| compound | space group | functional | mixing energy relative to SiS2 and SiO2 in the I-42d structure [meV per atom] |
|---|---|---|---|
| O3SSi2 | C2, #5 | WC | 67.38 |